[r2SCAN+rVV10] SiMe4 adsorbed on Si0.5Ge0.5(100), with OH on each dimer's Si and H on its Ge, on alternate sides of the row, adsorbed without dissociation, 0.82/nm² (remark: not checked against measurements; one random arrangement of the alloy): adsorption energy (negative if bound) = -0.44 eV